Simulation summary

BaSrHfZrO6 (P2/m) (at 6 GPa) was studied in RPBE, where its effective mass of electrons equals 0.51 m_0.